DFT results

Calculations on Zr-O bond breaking by aqueous HF/H₃O⁺ etchant in the Zr(OH)₃-OSi(OH)₃ cluster model of Zr silicate (3 further explicit waters, etchant at 1 mol/L, its parts already together, a path on which the metal first binds the new group) with PBE0-D3(BJ)/SMD//B3LYP-D4 (remark: this method missed its lab check; the change with temperature is unreliable; the metal has fewer neighbors than in many solids, so may react far more easily than its film; the metal may hold too few waters; ωB97M-V's barriers on metals are below measured ones; forms with a further bridge, which can be much lower, were left out) yield a base-10 logarithm of the per-bond Eyring rate in s⁻¹ at 80 °C and a pre-associated etchant concentration of 1 mol L⁻¹ of 3.9.
With r2SCAN-D4/SMD//B3LYP-D4, we obtain for the aqueous cleavage of the Si-H bond of Si(SiH3)F2-H (a cluster model of silicon) by water (helped by NH3) (3 further explicit waters, etchant at 1 mol/L, associative path) (remark: this method missed its lab check; the change with temperature is unreliable) a log10 of the per-bond transition state theory rate in s⁻¹ at 80 °C in 1 M etchant of 7.0.
With PBE0-D3(BJ)/SMD//B3LYP-D4, we obtain for neutral hydrolysis in water of the Si–C linkage in SiF₃–CH₂NH₂ (cluster model of a low-k film as made or after plasma exposure) (3 further explicit waters, in pure water, associative path) (remark: this method missed its lab check; the change with temperature is unreliable) a log10 k (Eyring, per bond, k in s⁻¹, 80 °C, pure water) of -7.3 and a log10 k (Eyring, per bond, k in s⁻¹, 160 °C, pure water) of -3.7.
Calculations on Si–O bond cleavage in Si(OSiH₃)₂F-OSiH₃ (a cluster model of SiO₂) by aqueous NH₂OH attacking through its O atom (3 further explicit waters, etchant at 1 mol/L, associative path) with PBE0-D3(BJ)/SMD//B3LYP-D4 (remark: this method missed its lab check; the change with temperature is unreliable) yield a log10 of the per-bond transition state theory rate in s⁻¹ at 80 °C in 1 M etchant of -0.4.
Calculations on the aqueous cleavage of the Ga-O bond of Ga(OH)2(H2O)-OSn(OH)3 (a cluster model of an oxide of In, Ga, Zn or Sn, such as IGZO or ITO) by H2O2 (keeping its O-O bond) (3 further explicit waters, etchant at 1 mol/L, a path on which the metal first binds the new group) with PBE0-D3(BJ)/SMD//B3LYP-D4 (remark: this method missed its lab check; the change with temperature is unreliable; the metal has fewer neighbors than in many solids, so may react far more easily than its film; the metal may hold too few waters; ωB97M-V's barriers on metals are below measured ones; forms with a further bridge, which can be much lower, were left out) yield a log10 of the per-bond transition state theory rate in s⁻¹ at 80 °C in 1 M etchant of 6.4.
With ωB97M-V/C-PCM//B3LYP-D4, we obtain for Si-C scission of SiF₃-CH₂OH by undissociated HF in water, modelling a low-k film before or after plasma exposure (3 further explicit waters, etchant at 1 mol/L, associative path) (remark: this method missed its lab check; the change with temperature is unreliable) a log10 of the per-bond transition state theory rate in s⁻¹ at 80 °C in 1 M etchant of -7.3.
With PBE0-D3(BJ)/SMD//B3LYP-D4, we obtain for the wet-etch step in which HCl in water breaks the Ti-O bond of the TiO₂ cluster model Ti(OH)F₂-OTi(OH)₃ (3 further explicit waters, etchant at 1 mol/L, its parts already together, a path on which the metal first binds the new group) (remark: this method missed its lab check; the change with temperature is unreliable; the vibrations don't confirm a saddle; the metal has fewer neighbors than in many solids, so may react far more easily than its film; the metal may hold too few waters; ωB97M-V's barriers on metals are below measured ones; forms with a further bridge, which can be much lower, were left out) a base-10 logarithm of the per-bond Eyring rate in s⁻¹ at 80 °C and a pre-associated etchant concentration of 1 mol L⁻¹ of 4.9.
With LC-ωPBE-D3(BJ)/SMD//B3LYP-D4, we obtain for the oxidation of the Si-Si bond of SiH-Si by H₂O₂ with HF in water, at a corner of a ten-atom silicon cage capped with H as on a (111) face (cluster model) (3 further explicit waters, etchant at 1 mol/L, its parts already together, one-step oxidation) (remark: this method missed its lab check; the change with temperature is unreliable) a base-10 logarithm of the per-bond Eyring rate in s⁻¹ at 80 °C and a pre-associated etchant concentration of 1 mol L⁻¹ of -11.8.
Calculations on Ge–Si bond oxidation in GeH(SiH₃)₂-SiH₃ (SiGe cluster model) by aqueous H₂SO₅ (3 further explicit waters, etchant at 1 mol/L, its parts already together, one-step oxidation) with PBE0-D3(BJ)/SMD//B3LYP-D4 (remark: this method missed its lab check; the change with temperature is unreliable; ωB97M-V's barriers for Ge and SiGe are far above those from measured etch rates) yield a base-10 logarithm of the per-bond Eyring rate in s⁻¹ at 80 °C and a pre-associated etchant concentration of 1 mol L⁻¹ of -4.3 and a base-10 logarithm of the per-bond Eyring rate in s⁻¹ at 130 °C and a pre-associated etchant concentration of 1 mol L⁻¹ of -3.2.
Calculations on the acid hydrolysis of the Si–Si bond in the silicon cluster model Si(SiH₃)₃-SiH₃ by H₃O⁺ in aqueous solution (3 further explicit waters, etchant at 1 mol/L, dissociative path) with LC-ωPBE-D3(BJ)/SMD//B3LYP-D4 (remark: this method missed its lab check; the change with temperature is unreliable; probably too high, as the hydronium must stay beside the bond) yield a log10 of the per-bond transition state theory rate in s⁻¹ at 80 °C in 1 M etchant of -20.6 and a log10 of the per-bond transition state theory rate in s⁻¹ at 160 °C in 1 M etchant of -15.9.
Calculations on the aqueous cleavage of the Si-N bond of SiF3-NHCH3 (a cluster model of SiCN) by F⁻ (3 further explicit waters, etchant at 1 mol/L, associative path) with PBE0-D3(BJ)/SMD//B3LYP-D4 (remark: this method missed its lab check; the change with temperature is unreliable; ωB97M-V's Si-N barriers are far below those from measured etch rates) yield a log10 of the per-bond transition state theory rate in s⁻¹ at 80 °C in 1 M etchant of 6.2.
Calculations on the aqueous cleavage of the Si-O bond of Si(OSi(OH)3)2(OH)-OSi(OH)3 (a cluster model of SiO2) by H3PO4 (3 further explicit waters, etchant at 1 mol/L, associative path) with LC-ωPBE-D3(BJ)/SMD//B3LYP-D4 (remark: this method missed its lab check; the change with temperature is unreliable) yield a log10 of the per-bond transition state theory rate in s⁻¹ at 80 °C in 1 M etchant of 0.8 and a log10 of the per-bond transition state theory rate in s⁻¹ at 160 °C in 1 M etchant of 0.5.
Calculations on Si-N bond breaking in silicon oxynitride (modeled by the cluster Si(OSiH₃)₂(NH₂)-NHSiH₃) by H2O with assistance from NH₃ in aqueous solution (3 further explicit waters, etchant at 1 mol/L, associative path) with LC-ωPBE-D3(BJ)/SMD//B3LYP-D4 (remark: this method missed its lab check; the change with temperature is unreliable; probably overstates the barrier, as another protonated group would leave first; ωB97M-V's Si-N barriers are far below those from measured etch rates) yield a log10 of the per-bond transition state theory rate in s⁻¹ at 80 °C in 1 M etchant of 4.5.
Calculations on the aqueous cleavage of the Si-Si bond of SiH(OSiH3)2-SiH3 (a cluster model of silicon's native oxide) by water (helped by NH3) (3 further explicit waters, etchant at 1 mol/L, associative path) with r2SCAN-D4/SMD//B3LYP-D4 (remark: this method missed its lab check; the change with temperature is unreliable) yield a log10 of the per-bond transition state theory rate in s⁻¹ at 80 °C in 1 M etchant of 4.0.
With ωB97M-V/C-PCM//B3LYP-D4, we obtain for the oxidation by aqueous peracetic acid plus HF of the Si-Si back bond of SiH(OH)-Si on an edge of an H-capped Si10 cluster ((100) model) (3 further explicit waters, etchant at 1 mol/L, its parts already together, multistep oxidation) (remark: this method missed its lab check; the change with temperature is unreliable) a base-10 logarithm of the per-bond Eyring rate in s⁻¹ at 80 °C and a pre-associated etchant concentration of 1 mol L⁻¹ of -1.5.
Calculations on the aqueous cleavage of the Zn-O bond of Zn(OH)(H2O)2-OZn(OH)(H2O)2 (a cluster model of an oxide of In, Ga, Zn or Sn, such as IGZO or ITO) by two HF (3 further explicit waters, etchant at 1 mol/L, its parts already together, a path on which the metal first binds the new group) with LC-ωPBE-D3(BJ)/SMD//B3LYP-D4 (remark: this method missed its lab check; the change with temperature is unreliable; the metal has fewer neighbors than in many solids, so may react far more easily than its film; the metal may hold too few waters; ωB97M-V's barriers on metals are below measured ones; forms with a further bridge, which can be much lower, were left out) yield a base-10 logarithm of the per-bond Eyring rate in s⁻¹ at 80 °C and a pre-associated etchant concentration of 1 mol L⁻¹ of 6.5.
With r2SCAN-D4/SMD//B3LYP-D4, we obtain for HF₂⁻-induced splitting of Si(OH)₂F-OSi(OH)₃ (SiO₂ model cluster) at its Si–O bond under aqueous conditions (2 further explicit waters, etchant at 1 mol/L, associative path) (remark: this method missed its lab check; the change with temperature is unreliable) a log10 of the per-bond transition state theory rate in s⁻¹ at 80 °C in 1 M etchant of 6.6.
Calculations on Si-Si oxidation in the Si(SiH₃)F₂-SiH₃ silicon cluster model by H₂O₂(aq) (4 further explicit waters, etchant at 1 mol/L, multistep oxidation) with r2SCAN-D4/SMD//B3LYP-D4 (remark: this method missed its lab check; the change with temperature is unreliable) yield a log10 of the per-bond transition state theory rate in s⁻¹ at 80 °C in 1 M etchant of 7.9.
Calculations on Si–O bond scission in Si(CH₃)F₂-OSiH₃, a molecular model of low-k organosilicate glass, via acidic hydrolysis with H₃O⁺ in water (3 further explicit waters, etchant at 1 mol/L, associative path) with PBE0-D3(BJ)/SMD//B3LYP-D4 (remark: this method missed its lab check; the change with temperature is unreliable; probably too high, as the hydronium must stay beside the bond) yield a log10 of the per-bond transition state theory rate in s⁻¹ at 80 °C in 1 M etchant of -3.1 and a log10 of the per-bond transition state theory rate in s⁻¹ at 160 °C in 1 M etchant of -2.1.
Calculations on the aqueous cleavage of the Si-N bond of Si(NH2)2(OH)-N(SiH3)2 (a cluster model of silicon nitride) by HF with H3PO4 (3 further explicit waters, etchant at 1 mol/L, its parts already together, associative path) with r2SCAN-D4/SMD//B3LYP-D4 (remark: this method missed its lab check; the change with temperature is unreliable; probably overstates the barrier, as another protonated group would leave first; ωB97M-V's Si-N barriers are far below those from measured etch rates) yield a base-10 logarithm of the per-bond Eyring rate in s⁻¹ at 80 °C and a pre-associated etchant concentration of 1 mol L⁻¹ of 6.4 and a base-10 logarithm of the per-bond Eyring rate in s⁻¹ at 160 °C and a pre-associated etchant concentration of 1 mol L⁻¹ of 7.8.
Calculations on HF₂⁻ attack, with NH₄⁺, on the Si-Si bond of SiF₂-Si in water, at an edge site of a ten-atom Si cluster capped with H that models a Si(100) surface (3 further explicit waters, etchant at 1 mol/L, its parts already together, associative path) with PBE0-D3(BJ)/SMD//B3LYP-D4 (remark: this method missed its lab check; the change with temperature is unreliable) yield a base-10 logarithm of the per-bond Eyring rate in s⁻¹ at 80 °C and a pre-associated etchant concentration of 1 mol L⁻¹ of 2.5.
Calculations on the aqueous cleavage of the Ge-H bond of GeH(SiH3)(OH)-H (a cluster model of SiGe) by OH⁻ (3 further explicit waters, etchant at 1 mol/L, associative path) with LC-ωPBE-D3(BJ)/SMD//B3LYP-D4 (remark: this method missed its lab check; the change with temperature is unreliable; rough, as its top isn't a saddle; ωB97M-V's barriers for Ge and SiGe are far above those from measured etch rates) yield a log10 of the per-bond transition state theory rate in s⁻¹ at 80 °C in 1 M etchant of -4.0.
With r2SCAN-D4/SMD//B3LYP-D4, we obtain for the aqueous cleavage of the Si-N bond of Si(CH3)(NH2)2-NHSiH3 (a cluster model of SiCN) by H2F3⁻ (3 further explicit waters, etchant at 1 mol/L, associative path) (remark: this method missed its lab check; the change with temperature is unreliable; probably overstates the barrier, as another protonated group would leave first; ωB97M-V's Si-N barriers are far below those from measured etch rates) a log10 of the per-bond transition state theory rate in s⁻¹ at 80 °C in 1 M etchant of 7.1.
Calculations on the oxidative reaction of CH3C(O)OOH with the Si–Si linkage of the silicon model cluster Si(OH)₃–Si(SiH₃)₃ in aqueous medium (3 further explicit waters, etchant at 1 mol/L, multistep oxidation) with LC-ωPBE-D3(BJ)/SMD//B3LYP-D4 (remark: this method missed its lab check; the change with temperature is unreliable) yield a log10 of the per-bond transition state theory rate in s⁻¹ at 80 °C in 1 M etchant of -1.2.